Q: What does r2SCAN give for SrLaAlSiO6 (F-43m)?
A: The first-step gravimetric water uptake from ice, relative to the starting solid is 2.4 %.